DFT results

compound & symmetry & system & functional & DOS near E_F (about ±0.2 eV) [states/eV per atom] \\
\hline
AuCoSi4 & No. 166 & +1.6% biaxial strain in the (10-10) plane & vdW-DF & 0.364 \\